[r2SCAN+rVV10] Cs3Rb2InCl6 (space group C2/m): hole effective mass along the b axis = 2.3 m_0, effective hole mass along the crystallographic c axis = 3.9 m_0
[r2SCAN+U] ZnVO3 (space group Pnma): effective hole mass along the crystallographic c axis = 2.8 m_0, hole effective mass along the b axis = 3.2 m_0, hole mass along the a-axis = 4.1 m_0